{"compound": "PtTi2Zn", "space_group": "P4mm", "method": "MACE-MPA-0 (machine-learned potential)", "volume [Å³/atom]": 15}